BaLaCu2Ge2 in P-3m1 by DFT (r2SCAN) → interband contribution to ε_2 at 0.5 eV 24, interband contribution to ε_2 at 0.75 eV 31, interband contribution to ε_2 at 1 eV 29, interband contribution to ε_2 at 1.25 eV 25, interband contribution to ε_2 at 1.5 eV 17, interband contribution to ε_2 at 2 eV 7.7